* AlGa4NP4 in R3m, -4.5% biaxial strain in the (0001) plane, other dimensions held: GFN1-xTB (tight binding) E_strained − E_unstrained 51.75 meV/atom, avg. in-plane stress (+ = tension) -9.993 GPa
* In3PAs2 in Imm2, (001)-plane biaxial strain: +1.6%, cell clamped out of plane: PET-OMAD-S+D3(BJ) (machine-learned potential) E_strained − E_unstrained 5.552 meV/atom, avg. in-plane stress (+ = tension) 2.016 GPa
* titanium germanide Ti8Ge in I4/mmm, [110] axis strained uniaxially by +2%: MACE-MPA-0 (machine-learned potential) (remark: doubtful: it relaxed to a cell whose proportions differ from the given one's by over 8%) E_strained − E_unstrained 1.447 meV/atom, σ_uniaxial (tensile > 0) 1.445 GPa
* Au2CuAgIn4Te8 in Amm2, (001)-plane biaxial strain: +3%, cell clamped out of plane: N12 E_strained − E_unstrained 14.84 meV/atom, avg. in-plane stress (+ = tension) 2.449 GPa